DFT (r2SCAN) gives BaRhZn (space group P4/nmm, tetragonal) a formation energy relative to the convex hull of 33 meV/atom, a cohesive energy of 3.35 eV per atom, a D(E<sub>F</sub>) of 0.48 per eV per atom, a bare Sommerfeld coefficient of 3.42 mJ/(mol K²) and a theoretical density of 5.77 g/cm³.

r2SCAN+U gives the random-alloy phase of CaV<sub>0.125</sub>Zr<sub>0.875</sub>O<sub>3</sub> (space group Pnma, orthorhombic) a net spin magnetic moment per atom of 0.00 μB/atom.